{"compound": "NiSi2", "space_group": "Fm-3m", "system": "Ag-for-Si substitution", "method": "optB86b-vdW on r²SCAN geometries", "remark": "not checked against measurements", "dissolution energy of Ag with elemental bulk Ag and Si as reference states [eV]": 0.37}
{"compound": "first reaction intermediate in the aqueous-phase scission of the Si–N linkage of SiF3–NHSi(NH2)3 (modelling SiNₓ) by F⁻", "system": "3 further explicit waters, etchant at 1 mol/L, associative path; at this point: adduct", "method": "B3LYP-D4/C-PCM", "d(Si–N) for the bond to the leaving group [angstrom]": 1.710}
{"compound": "hydroxylated α-Al2O3(0001), with 15.3 bridging OH per nm²", "system": "surface O atom (bonded to H and Al, and to Nb of the adsorbate; donating 2 H bonds to O; 0.2 Å above the adsorbate-free surface's top heavy atom) beside intact adsorbed Nb(OEt)5, coverage 0.73 per nm²", "method": "r²SCAN ΔSCF on r²SCAN+rVV10 geometries", "remark": "its lab check passed, but had no case like this", "O 1s binding energy (referenced to the vacuum level of the adsorbate-free surface, calibrated to one measured line) [eV]": 535.97, "ΔE_B(O 1s) relative to the substrate line [eV]": 1.73, "ΔBE_initial(O 1s) vs. substrate peak [eV]": 1.64, "final-state contribution to the O 1s core-level shift relative to the substrate peak [eV]": 0.09}
{"compound": "one O atom on free-standing graphene with a trivacancy", "system": "at the landing position", "method": "r²SCAN+rVV10", "remark": "bonds of the sheet break open; an electronic state is unsure; the spin state depends on the k-mesh", "net spin magnetic moment μ_s [μB]": 2}
{"compound": "the reaction Zr(MeCp)2* + H* → Zr(MeCp)* + MeCpH* on Al-terminated D023-ZrAl3(110)", "system": "MeCpH: 1-methylcyclopentadiene", "method": "rev-vdW-DF2", "remark": "this method puts whole depositions too far uphill", "reaction energy E_rxn, non-interacting separate adsorbates [eV]": -0.11}
{"compound": "gas-phase adduct of Hf(OH)3F with H2O preceding protonolysis to Hf(OH)4 and HF", "system": "total electron spin 0", "method": "r²SCAN-D4//ωB97X-D3(BJ)", "remark": "not checked against measurements", "enthalpy minus the summed enthalpies of the isolated reactants, all at 298 K [kJ mol⁻¹]": -60.5}
{"compound": "α-cristobalite SiO2(101) with 4.9 single silanols per nm²", "system": "reaction O-SbCl2* + Se(SiMe3)2 → O-SbCl(Se(SiMe3))* + SiMe3Cl (ligand swap with a co-reactant; following O-H* + SbCl3 → O-SbCl2* + HCl; the grafted Sb is bonded to one O of the surface), 1.63 nm² cell", "method": "r²SCAN+rVV10", "remark": "not checked against measurements; a higher saddle may lie on the way", "transition-state energy relative to the adsorbed state [eV]": 1.18, "ΔE‡ measured from the infinitely separated reactants [eV]": 0.15, "E_a,rev (from adsorbed products) [eV]": 1.00, "maximum uphill energy along the full pathway through desorption, from any state to any later one [eV]": 1.18}
{"compound": "MoO2Cl2 adsorbed on Pt(111), with a quarter layer of O in fcc hollows (2×2)", "system": "coverage 0.94 per nm², intact", "method": "rev-vdW-DF2", "remark": "a bond of the surface opens", "shortest adsorbate–surface Mo–O distance [angstrom]": 1.82}
{"compound": "RuAl(110) with 4.0 Cl per nm² on its terrace", "system": "etch step *RuCl2 + *Cl → RuCl3(g) (the Ru is an adatom, and takes Cl from the terrace), 1.00 nm² cell", "method": "rev-vdW-DF2//r²SCAN+rVV10", "remark": "not checked against measurements; its electronic state is in doubt; r2SCAN+rVV10's magnetism here may be an artefact; the open-shell product is less sure", "ΔE_r for forming the separated products [eV]": 5.22, "desorption energy of the gaseous reaction product [eV]": 4.39, "negative of the adsorption energy of the gaseous product in its most stable adsorbed form found [eV]": 4.62}
{"compound": "Si3H8* → SiH3SiH2* + SiH3* step on a mixed Co/Si-terminated CoSi(100) slab carrying 1.3 co-adsorbed iPr-amd per nm²", "system": "1.56 nm² cell, iPr-amd: N,N'-diisopropylacetamidinate", "method": "rev-vdW-DF2", "remark": "this method missed its lab check on clean surfaces' barriers; an adsorbate has partly split; an adsorbed state may be short-lived; it may split as it lands", "activation energy from the adsorbed reactant [eV]": 0.39}
{"compound": "clean InP(110)", "system": "reaction Te (adatom) + P (top layer) → Te (top layer) + P (adatom) (an adatom's exchange into the top layer), 1.47 nm² cell", "method": "transition-state theory on RPBE//r²SCAN+rVV10", "remark": "not checked against measurements", "common logarithm of the reaction rate constant over the barrier (s⁻¹) at T = 400 °C": 6.0, "common logarithm of the reaction rate constant over the barrier (s⁻¹) at T = 550 °C": 7.3, "common logarithm of the reaction rate constant over the barrier (s⁻¹) at T = 700 °C": 8.1}
{"compound": "otherwise clean Ge(001)-2×1", "system": "reaction SbH* → Sb* + H* (decomposition of an adsorbed fragment; the group's H moves to a surface Ge atom that is three or more bonds from its site) bridging neighbouring atoms of two dimers in one row (Ge and Ge), 2.56 nm² cell", "method": "HSE06-D3(BJ)//r²SCAN+rVV10", "remark": "not checked against measurements", "energy of reaction [eV]": -0.34}
{"compound": "gas-phase dissociative ionization e⁻ + Si(NMe2)(OH) → Si(OH) + NMe2⁺ (rearranged) + 2 e⁻", "method": "PBE0-D3(BJ)//ωB97X-D3(BJ)", "remark": "not checked against measurements", "thermochemical threshold at 0 K [eV]": 9.75}
{"compound": "cubic diamond (C)", "system": "Sn-Be pair (Sn_{C}–Be_{C}), charge 0, atom: C with 3 C at 1.52 to 1.56 Å, 1 Be at 1.66 Å and 1 Sn at 2.30 Å, 1.7 Å from the defect", "method": "HSE06 ΔSCF on r²SCAN geometries", "remark": "such values missed their lab check; one k-point can split like atoms by about 0.3 eV", "C 1s binding energy shift with respect to the pristine bulk [eV]": -1.22}
{"compound": "amorphous oxide of In and Ga in the atomic ratio 2:1", "system": "metal atom (of those within 4 Å) whose 1s level changes most at interstitial H (charge +1)", "method": "DFT-r2SCAN", "remark": "such values missed their lab check; a learned potential made the glass; some sites include a lasting rearrangement of the glass", "gallium-71 quadrupolar coupling magnitude C_Q averaged across 14 sites where the atom is gallium [MHz]": 21.1, "magnitude of the weakest ⁷¹Ga NMR quadrupolar coupling C_Q among 14 such Ga sites [MHz]": 14.5, "⁷¹Ga nuclear quadrupole coupling constant C_Q (largest absolute value, 14 sites with Ga in that position) [MHz]": 27.1, "1σ dispersion of the absolute quadrupole coupling constant C_Q of gallium-71 over 14 sites occupied by gallium [MHz]": 3.9, "mean ⁷¹Ga quadrupolar coupling strength C_Q (magnitude) over 7 sites bonded to 4 O [MHz]": 18.9, "mean ⁷¹Ga quadrupolar coupling strength C_Q (magnitude) over 4 sites bonded to 5 O [MHz]": 22.5}
{"compound": "an adatom of Cl on the S face on free-standing monolayer WSSe (Janus 2H)", "method": "rev-vdW-DF2", "remark": "not checked against measurements", "E^f[D^0] with Cl2(g) as the reservoir [eV]": 0.42}